{"compound": "Ir3Si", "space_group": "I4/mcm, no. 140", "system": "(101) surface plane, 10.9 Å film", "method": "vdW-DF2", "work function [eV]": 5.08}
{"compound": "GaZnFe4", "space_group": "C2/m, no. 12", "system": "(110) surface plane, 7.0 Å film", "method": "BEEF-vdW", "work function [eV]": 4.72}